Simulation summary

* URu2Zn (space group No. 123): r2SCAN mean Bader effective charge QB of U 1.17 e, mean Bader effective charge QB of Ru -0.64 e, mean Bader effective charge QB of Zn 0.11 e
* brownmillerite-type dicalcium aluminate: r2SCAN mean Bader effective charge QB of Ca 1.58 e, mean Bader effective charge QB of Al 2.57 e, mean Bader effective charge QB of O -1.66 e
* Ba8PtAgAu2 (space group P2/m): r2SCAN mean Bader effective charge QB of Ba 0.92 e, mean Bader effective charge QB of Pt -2.04 e, mean Bader effective charge QB of Ag -1.65 e, mean Bader effective charge QB of Au -1.83 e
* TlAgCd2Cl8 (space group No. 10): r2SCAN+rVV10 mean Bader effective charge QB of Tl 1.40 e, mean Bader effective charge QB of Ag 0.65 e, mean Bader effective charge QB of Cd 1.23 e, mean Bader effective charge QB of Cl -0.56 e
* Mg3PdAg2 (space group P-3m1): r2SCAN mean Bader effective charge QB of Mg 1.57 e, mean Bader effective charge QB of Pd -1.86 e, mean Bader effective charge QB of Ag -1.42 e
* La3ScSi2 (space group No. 71): r2SCAN mean Bader effective charge QB of La 1.05 e, mean Bader effective charge QB of Sc 1.00 e, mean Bader effective charge QB of Si -2.07 e
* C15H18BrNO3 (space group P21): r2SCAN+rVV10 mean Bader effective charge QB of C 0.05 e, mean Bader effective charge QB of H 0.06 e, mean Bader effective charge QB of O -0.72 e, mean Bader effective charge QB of N 0.42 e, mean Bader effective charge QB of Br -0.10 e
* Ag3(AsF6)I2 (space group C2/m): r2SCAN+rVV10 mean Bader effective charge QB of Ag 0.49 e, mean Bader effective charge QB of As 3.25 e, mean Bader effective charge QB of I -0.22 e, mean Bader effective charge QB of F -0.71 e